First-principles data

Task: estimate the PW91 result for TiTa [Cmmm].
Answer: density of states within about 0.2 eV of the Fermi level 1.823 states/eV per atom and mean Fermi velocity 3.472 10⁵ m/s

Q: What does r2SCAN meta-GGA give for tetragonal TaNbC2 [#123] (at a pressure of 2.5 GPa)?
A: The density of states within about 0.2 eV of the Fermi level is 0.321 states/eV per atom and the mean Fermi velocity is 9.019 10⁵ m/s.

Task: estimate the DFT-LDA result for SnMoSe4 [P2/m].
Answer: density of states within about 0.2 eV of the Fermi level 0.602 states/eV per atom

Task: estimate the DFT-LDA result for tetragonal NiC3P4 [#121] (at a pressure of 4 GPa) (remark: doubtful).
Answer: density of states within about 0.2 eV of the Fermi level 0.032 states/eV per atom